At the DFT-PBEsol level, InGaAlSb2As [Pm] shows an E_f of -0.1 eV per atom. According to DFT (LDA), AlN [Fm-3m] (remark: doubtful: it includes the strain energy of another functional's geometry) has an E_f of -1.8 eV per atom. Experimentally, AlN (P63mc) has a formation enthalpy of -76.1 kcal/mol (298 K, dissociation pressure). At the DFT (LDA) level, a sheet of GeSb2Se2Te2 [R3m] (1 layer) shows an E_f of -0.1 eV per atom. At the MACE-MPA-0 (machine-learned potential) level, ZnAl2S4 [Fd-3m] shows an E_f of -1.0 eV per atom.